orthorhombic CrCl$_{2}$ (Cmc2$_{1}$) / r2SCAN+rVV10 / density ρ: 3.03 g cm⁻³ / cohesive energy: 3.57 eV/atom [expt.: CrCl2 (Pnnm): density = 2.88 g/cm³ (298 K), cohesive energy = 3.58 eV per atom (heats of formation)]
orthorhombic Ge$_{2}$S$_{3}$F$_{2}$ (Pnma) / r2SCAN+rVV10 / density ρ: 3.18 g cm⁻³ / energy relative to competing phases: 22 meV atom⁻¹ / cohesive energy: 3.89 eV/atom
rhombohedral ZnAl$_{2}$S$_{4}$ (R32) / r²SCAN / density ρ: 2.16 g cm⁻³ / energy relative to competing phases: 204 meV atom⁻¹ / cohesive energy: 3.92 eV/atom [expt.: ZnAl2S4 (wurtzite, P63mc): density = 2.65 g/cm³ (direct experimental density, not x-ray)]
ScIn(BO3)2 (R-3) / r²SCAN / density ρ: 4.49 g cm⁻³ / energy relative to competing phases: -3 meV atom⁻¹ / cohesive energy: 6.37 eV/atom
monoclinic MgCoS$_{2}$ (Cm) / r2SCAN+rVV10 / density ρ: 3.49 g cm⁻³ / energy relative to competing phases: 23 meV atom⁻¹ / cohesive energy: 4.31 eV/atom / electronic DOS g(E$_{F}$): 0.07 per eV per atom
BaY3Si2 (P21/m) / r²SCAN / density ρ: 4.50 g cm⁻³ / energy relative to competing phases: 126 meV atom⁻¹ / cohesive energy: 4.50 eV/atom / electronic DOS g(E$_{F}$): 0.45 per eV per atom
cubic Nb$_{3}$V$_{2}$Ge (Fd$\bar{3}$m) / r²SCAN / density ρ: 7.78 g cm⁻³ / energy relative to competing phases: 121 meV atom⁻¹ / cohesive energy: 5.59 eV/atom / electronic DOS g(E$_{F}$): 0.94 per eV per atom
tetragonal Zn$_{2}$InAsN$_{4}$ (I$\bar{4}$2m) / r²SCAN / density ρ: 6.35 g cm⁻³ / energy relative to competing phases: 5 meV atom⁻¹ / cohesive energy: 3.53 eV/atom
orthorhombic Ti$_{2}$Cr$_{3}$Ge$_{4}$ (Pnma) / r²SCAN / density ρ: 6.62 g cm⁻³ / energy relative to competing phases: 10 meV atom⁻¹ / cohesive energy: 4.22 eV/atom / electronic DOS g(E$_{F}$): 0.60 per eV per atom
hexagonal YCr$_{2}$As$_{3}$ (P6$_{3}$/mmc) / r2SCAN+rVV10 / density ρ: 6.12 g cm⁻³ / energy relative to competing phases: 63 meV atom⁻¹ / cohesive energy: 4.32 eV/atom / electronic DOS g(E$_{F}$): 0.13 per eV per atom
orthorhombic OsTe$_{2}$ (Pnnm) / r²SCAN / density ρ: 10.61 g cm⁻³ / energy relative to competing phases: -146 meV atom⁻¹ / cohesive energy: 4.37 eV/atom
rhombohedral V$_{6}$ZnSn (R$\bar{3}$m) / r²SCAN / density ρ: 6.87 g cm⁻³ / energy relative to competing phases: 6 meV atom⁻¹ / cohesive energy: 4.19 eV/atom